Simulation summary

* Ga2O3 (amorphous), Ga atom (bonded to 4 O; 3.96 Å from the defect) at an O vacancy holding one H (charge -1; as H on metal; the missing O was bonded to 4 Ga; nearest metals Ga at 1.2 Å, Ga at 1.5 Å, Ga at 3.2 Å, Ga at 3.4 Å and Ga at 3.4 Å): DFT (r2SCAN) (remark: such values missed their lab check; a learned potential made the glass; metals trap two of the electrons, and in HSE06 such forms are almost never as stable as charge +1) ⁷¹Ga quadrupole coupling C_Q (eQV_zz/h) 13.5 MHz, ηQ 0.10